- rhombohedral BaTiO3 [R3m], Ru on Ti's site: HSE nearest-neighbour Ru–O distance, charge state +4 1.83 Å, displacement of Ru from the lattice site in charge state +4 0.18 Å, nearest-neighbour Ru–O distance, charge state +3 1.82 Å, displacement of Ru from the lattice site in charge state +3 0.18 Å, nearest-neighbour Ru–O distance, charge state +2 1.86 Å, displacement of Ru from the lattice site in charge state +2 0.17 Å
- Aurivillius-phase Ta2Bi2SrO9 [Cmc2_1, No. 36], Bi-site Ru: r²SCAN nearest-neighbour Ru–O distance, charge state +1 1.90 Å, displacement of Ru from the lattice site in charge state +1 0.47 Å, nearest-neighbour Ru–O distance, charge state 0 1.98 Å, displacement of Ru from the lattice site in charge state 0 0.41 Å, nearest-neighbour Ru–O distance, charge state -1 2.00 Å, displacement of Ru from the lattice site in charge state -1 0.47 Å
- Dy2O3 [Ia-3, No. 206], Dy-site Ru, substitutional site 8a, coordination number 6 with O ligands, mean bond length at the site 2.28 Å: DD-RSH-CAM nearest-neighbour Ru–O distance, charge state +4 1.84 Å, displacement of Ru from the lattice site in charge state +4 0.23 Å, nearest-neighbour Ru–O distance, charge state +3 1.86 Å, displacement of Ru from the lattice site in charge state +3 0.12 Å, nearest-neighbour Ru–O distance, charge state +2 1.96 Å, displacement of Ru from the lattice site in charge state +2 0.00 Å